DFT results

largely disordered Ti$_3$Tl on a-ZrO$_2$, interfacial oxygen 7 nm⁻² by r²SCAN (remark: a learned potential made the glass; this method failed its lab check) → effective work function 3.690 eV